First-principles data

## Ag1 As2 La2 Mn1 O2 (#115), neutral arsenic-site vacancy (V_{As}), As-rich
DFT-r2SCAN results
unrelaxed defect formation energy: 1.95 eV
Δμ_tot: 1 Bohr magnetons

## YAg2In (Fm-3m), neutral Ag vacancy, Ag-rich
DFT-r2SCAN results
unrelaxed defect formation energy: 0.63 eV
Δμ_tot: 0.0 Bohr magnetons

## CaPdBN (P4/nmm), neutral N vacancy, N-rich
DFT-r2SCAN results
unrelaxed defect formation energy: 4.37 eV
Δμ_tot: 0.0 Bohr magnetons

## CrVO4-type TlPO₄, neutral thallium-site vacancy (V_{Tl}), Tl-rich
DFT-r2SCAN results
unrelaxed defect formation energy: 7.96 eV
Δμ_tot: 2.8 Bohr magnetons

## O12 Sn1 V4 (#5), neutral oxygen-site vacancy (v_{O}), 4c position, (x, y, z) = (0.17, 0.68, 0.46), oxygen-rich environment
DFT-r2SCAN results
unrelaxed defect formation energy: 3.85 eV
Δμ_tot: 2 Bohr magnetons

## Ca1 O5 Si2 (#2), neutral oxygen-site vacancy (V_{O}), Wyckoff 2i, x = 0.07, y = 0.2, z = 0.39, oxygen-rich growth
DFT-r2SCAN results
unrelaxed defect formation energy: 6.22 eV
Δμ_tot: 0.0 Bohr magnetons

## HoFe4Al8 (I4/mmm), neutral Ho vacancy, Ho-rich
DFT-r2SCAN results
unrelaxed defect formation energy: 3.93 eV
change in total magnetic moment excluding 4f moments: 1.3 Bohr magnetons

## β-BaP₂O₆, neutral barium-site vacancy (V_{Ba}), Ba-rich
DFT-r2SCAN results
unrelaxed defect formation energy: 13.38 eV
Δμ_tot: 2 Bohr magnetons

## TiFeRuGe (F-43m), neutral Ge vacancy, Ge-rich
DFT-r2SCAN results
remark: ends as Ru on Ge's site beside a vacancy of Ru
unrelaxed defect formation energy: 4.48 eV

## Mn1 N2 Si1 (#33), neutral manganese-site vacancy (V_{Mn}), Mn-rich
DFT-r2SCAN results
unrelaxed defect formation energy: 4.46 eV

## F4 Sc1 Tl1 (#15), neutral thallium-site vacancy (V_{Tl}), Tl-rich
DFT-r2SCAN results
unrelaxed defect formation energy: 4.28 eV
Δμ_tot: 1 Bohr magnetons

## ordered CdSe₀.₅S₀.₅ (#122), neutral sulfur-site vacancy (V_{S}), S-rich
r2SCAN+rVV10 results
unrelaxed defect formation energy: 3.73 eV
Δμ_tot: 0.0 Bohr magnetons